Calculated properties

With PBEsol ΔSCF on r2SCAN+rVV10 geometries, we obtain for a C atom (in C14H17Ru; bonded to 3 C and Ru; C-C 1.44 to 1.50 Å, C-Ru 2.18 Å) of the adsorbed product of the step Ru(EtCp)2 → C14H17Ru* + H* (Ru(EtCp)2 dissociates at a C-H bond of an ethyl's CH3) on clean Ru(0001) (surface coverage 0.99 nm⁻²) (remark: not checked against measurements; the product may have lower forms) a core-level C 1s binding-energy shift (relative to C bonded to 3 C and Ru in gaseous Ru(EtCp)2, after adding the adsorbate-free surface's work function) of 0.45 eV.
Calculations on a C atom (in C3H8HfN; bonded to 2 H, N and C) of the adsorbed product of the step O-H* + (O)2Hf(NEtMe)2* → (O)3Hf(NEtMe)* + HNEtMe (earlier: Hf(NEtMe)4 binds at O-H and loses NEtMe as HNEtMe, then the grafted group loses NEtMe as HNEtMe to another O-H) on (1̄11)-oriented monoclinic HfO₂ after surface hydroxylation (2.3 × 10¹⁴ terminal and 2.3 × 10¹⁴ bridging OH groups/cm²) (surface coverage 0.76 nm⁻²) with PBEsol ΔSCF on r2SCAN+rVV10 geometries (remark: not checked against measurements; the product may have lower forms) yield a core-level C 1s binding-energy shift (relative to C bonded to 2 H, N and C in gaseous Hf(NEtMe)4) of -0.04 eV.
With PBEsol ΔSCF on r2SCAN+rVV10 geometries, we obtain for a C atom (in C8H8O2Ru; bonded to O and Ru; one of 2 alike) of the adsorbed product of the step Ru(chd)(CO)3 → Ru(chd)(CO)2* + CO (chd = 1,3-cyclohexadiene) on hydroxylated α-cristobalite SiO₂(101) (single silanols, 4.9 OH/nm²) (surface coverage 0.61 nm⁻²) (remark: not checked against measurements; the product may have lower forms) a core-level C 1s binding-energy shift (relative to C bonded to O and Ru in gaseous Ru(chd)(CO)3) of -1.01 eV.
With r2SCAN ΔSCF on r2SCAN+rVV10 geometries, we obtain for a C atom (bonded to 3 H and C) of intact adsorbed HNEtMe on clean RuAl(110) (surface coverage 1.00 nm⁻²) (remark: not checked against measurements) a core-level C 1s binding-energy shift (relative to C bonded to 3 H and C in gaseous HNEtMe, after adding the adsorbate-free surface's work function) of -0.94 eV, an initial-state part of the C 1s shift (relative to C bonded to 3 H and C in gaseous HNEtMe, after adding the adsorbate-free surface's work function) of 1.66 eV and a final-state (screening) part of the C 1s shift (relative to C bonded to 3 H and C in gaseous HNEtMe, after adding the adsorbate-free surface's work function) of -2.60 eV.
Calculations on a C atom (bonded to H and 2 C; one of 4 alike) of intact adsorbed MgCp2 on bare Si(100), with buckled dimers (p(2×2)) (coverage 0.85 per nm²) with PBEsol ΔSCF on r2SCAN+rVV10 geometries (remark: not checked against measurements; partly dissociated, with a bond stretched by over 18%; less sure, as electrons probably drifted into a level that the hole pulls down) yield a core-level C 1s binding-energy shift (relative to C bonded to H, 2 C and Mg in gaseous MgCp2) of -0.76 eV.
With RPBE ΔSCF on r2SCAN+rVV10 geometries, we obtain for a C atom (bonded to 2 H and 2 C; 1.7 Å above the adsorbate-free surface's top heavy atom) of intact adsorbed 3-hexyne on Mo(110)-(2×1)-O (θ = 1/2, 3-fold hollow sites) (surface coverage 0.89 nm⁻²) (remark: not checked against measurements; a bond of the surface opens) a core-level C 1s binding-energy shift (relative to C bonded to 2 H and 2 C in gaseous hexyne, after adding the adsorbate-free surface's work function) of -1.75 eV.
Calculations on C on S's site next to a vacancy of S in 2H-WS2 (P63/mmc) (2H polytype, at the measured lattice, charge 0, atom: C with 3 W at 1.97 Å, part of the defect) with HSE06 ΔSCF on r2SCAN geometries (remark: such values missed their lab check) yield a core-level C 1s binding-energy shift (relative to C on S's site at charge -2) of 2.20 eV.
With HSE06 ΔSCF on r2SCAN+rVV10 geometries, we obtain for a C atom (bonded to 3 H and Si; one of 3 alike) of intact adsorbed SiMe3Cl on amorphous InGaZnO₄ surface with OH at an areal density of 6.9 nm⁻² (surface coverage 0.86 nm⁻²) (remark: not checked against measurements; one small patch, and a learned potential made the glass; the surface is metastable, as it has a lower form; partly dissociated, with a bond stretched by over 18%; at best metastable, as a reacted form is lower) a core-level C 1s binding-energy shift (relative to C bonded to 3 H and Si in gaseous SiMe3Cl) of -1.35 eV.
Calculations on a C atom (bonded to H, 2 C and Ir; one of 6 alike) of intact adsorbed (1,3-cyclohexadiene)(methylcyclopentadienyl)iridium on bare Ir(111) (coverage 0.98 per nm²) with r2SCAN ΔSCF on r2SCAN+rVV10 geometries (remark: not checked against measurements; partly dissociated, with a bond stretched by over 18%) yield a core-level C 1s binding-energy shift (relative to C bonded to H, 2 C and Ir in gaseous Ir(MeCp)(chd), 1.44, 1.52 and 2.13 Å from its heavy neighbours, after adding the adsorbate-free surface's work function) of 0.58 eV, an initial-state part of the C 1s shift (relative to C bonded to H, 2 C and Ir in gaseous Ir(MeCp)(chd), 1.44, 1.52 and 2.13 Å from its heavy neighbours, after adding the adsorbate-free surface's work function) of 2.60 eV and a final-state (screening) part of the C 1s shift (relative to C bonded to H, 2 C and Ir in gaseous Ir(MeCp)(chd), 1.44, 1.52 and 2.13 Å from its heavy neighbours, after adding the adsorbate-free surface's work function) of -2.02 eV.
With PBEsol ΔSCF on r2SCAN+rVV10 geometries, we obtain for a C atom (in C2H5S; bonded to 2 H, C and S) of reacted EtSH (split into C2H5S (on Co) and H (on Co)) on clean Co(0001) (surface coverage 1.19 nm⁻²) (remark: not checked against measurements; other products may be lower) a core-level C 1s binding-energy shift (relative to C bonded to 2 H, C and S in gaseous EtSH, after adding the adsorbate-free surface's work function) of -1.62 eV.
Calculations on a C atom (bonded to H, N and C, and to Cu of the surface; one of 2 alike) of intact adsorbed pyridine on bare Cu(100) (coverage 0.99 per nm²) with r2SCAN ΔSCF on r2SCAN+rVV10 geometries (remark: not checked against measurements) yield a core-level C 1s binding-energy shift (relative to C bonded to H, N and C in gaseous pyridine, after adding the adsorbate-free surface's work function) of -1.85 eV, an initial-state part of the C 1s shift (relative to C bonded to H, N and C in gaseous pyridine, after adding the adsorbate-free surface's work function) of 1.52 eV and a final-state (screening) part of the C 1s shift (relative to C bonded to H, N and C in gaseous pyridine, after adding the adsorbate-free surface's work function) of -3.37 eV.
Calculations on a C atom (in C2H6N; bonded to 3 H and N; C-N 1.44 Å) of reacted Zr(NMe2)4 (split into C6H18N3Zr (on O and Zr) and C2H6N (on Zr)) on clean m-ZrO₂(1̄11) (surface coverage 0.75 nm⁻²) with PBEsol ΔSCF on r2SCAN+rVV10 geometries (remark: not checked against measurements; other products may be lower) yield a core-level C 1s binding-energy shift (relative to C bonded to 3 H and N in gaseous Zr(NMe2)4) of -0.73 eV.
Calculations on a C atom (in C2H5Zn; bonded to 2 H, C and Zn) of reacted ZnEt2 (split into C2H5Zn (on O) and C2H5 (on Al)) on amorphous Al₂O₃ surface with OH at an areal density of 7.2 nm⁻² (surface coverage 0.45 nm⁻²) with HSE06 ΔSCF on r2SCAN+rVV10 geometries (remark: not checked against measurements; one small patch, and a learned potential made the glass; the surface is metastable, as it has a lower form; other products may be lower) yield a core-level C 1s binding-energy shift (relative to C bonded to 2 H, C and Zn in gaseous ZnEt2) of -0.97 eV.